Cu4Hg (space group I4/m)
functional: hybrid DFT (HSE06)
remark: without LO-TO splitting
highest zone-center phonon: 183 cm-1

MgLi2Cl2Br2 (space group Cmmm)
functional: DFT (r2SCAN)
remark: without LO-TO splitting
highest zone-center phonon: 352 cm-1

InNaCs2H6 (space group Fm-3m), at 4.5 GPa
functional: r2SCAN+D3(BJ)-ATM
remark: without LO-TO splitting
highest zone-center phonon: 1484 cm-1

TiZr2S3Se3 (space group P3m1)
functional: r2SCAN+rVV10
remark: without LO-TO splitting
highest zone-center phonon: 343 cm-1

RbCsS (space group P4_2/mmc)
functional: DFT (r2SCAN)
remark: without LO-TO splitting
highest zone-center phonon: 177 cm-1

Y3AsTe2 (space group P-3m1), -0.75% biaxial strain in the (0001) plane
functional: DFT (r2SCAN)
remark: without LO-TO splitting
highest zone-center phonon: 210 cm-1

Rh2Mn (space group C2/m)
functional: SevenNet-0 (machine-learned potential)
remark: not the ground state; without LO-TO splitting
highest zone-center phonon: 235 cm-1

Rb3As (space group Fm-3m)
functional: DFT (r2SCAN)
remark: without LO-TO splitting
highest zone-center phonon: 93 cm-1

CdScLaHg (space group F-43m)
functional: PET-OMat-S (machine-learned potential)
remark: without LO-TO splitting
highest zone-center phonon: 125 cm-1

Sc2SSe2 (space group Immm)
functional: PET-MAD-S 1.6+D3(BJ) (machine-learned potential)
remark: without LO-TO splitting
highest zone-center phonon: 294 cm-1

MnSe2 (space group P6_3/mmc), on the lattice of VSe2
functional: r2SCAN+rVV10
remark: without LO-TO splitting
highest zone-center phonon: 299 cm-1

MgAuPd2 (space group P4/mmm)
functional: DFT-PBEsol
remark: without LO-TO splitting
highest zone-center phonon: 251 cm-1

Au2Pt (space group C2/m)
functional: DFT (r2SCAN)
remark: without LO-TO splitting
highest zone-center phonon: 159 cm-1

GaCo3Sc2 (space group R-3m), -1% uniaxial strain along [1-100]
functional: DFT-PBEsol
remark: without LO-TO splitting
highest zone-center phonon: 352 cm-1

AlLuMgO4 (space group Imma), +2% uniaxial strain along [010]
functional: DFT-PBEsol
remark: without LO-TO splitting
highest zone-center phonon: 655 cm-1

CuMo4 (space group I4/m)
functional: EAM (force field)
remark: without LO-TO splitting
highest zone-center phonon: 251 cm-1

GaCaSr2N3 (space group P4/mmm)
functional: BEEF-vdW
remark: without LO-TO splitting
highest zone-center phonon: 759 cm-1

LuYO3 (space group R32)
functional: PET-OMat-S (machine-learned potential)
remark: without LO-TO splitting
highest zone-center phonon: 580 cm-1

Cs3FrI4 (space group Cmmm), on the lattice of FrCs3Br4
functional: PET-MAD-S 1.6 (machine-learned potential)
remark: without LO-TO splitting
highest zone-center phonon: 94 cm-1

InMnNO (space group Pmc2_1)
functional: DFT-PBEsol
remark: not the ground state; without LO-TO splitting
highest zone-center phonon: 503 cm-1

hexagonal diamond Sn (space group P6_3/mmc), -1% biaxial strain in the (0001) plane
functional: MACE-MPA-0 (machine-learned potential)
remark: without LO-TO splitting
highest zone-center phonon: 166 cm-1
expt.: Sn (β-Sn, I41/amd): highest zone-centre phonon = 126.6 cm⁻¹ (Γ5 mode, zero-pressure value of fit to pressure data, Raman spectroscopy)

TiSiC2 (space group P-4m2), +2% uniaxial strain along [001]
functional: MACE-MPA-0 (machine-learned potential)
remark: without LO-TO splitting
highest zone-center phonon: 647 cm-1

PtRb2Se2 (space group Immm), +3.6% biaxial strain in the (100) plane, other dimensions held
functional: B3LYP
remark: without LO-TO splitting
highest zone-center phonon: 199 cm-1

Zn5Se3STe (space group Cm), +2% biaxial strain in the (001) plane, other dimensions held
functional: DFT (r2SCAN)
remark: without LO-TO splitting
highest zone-center phonon: 289 cm-1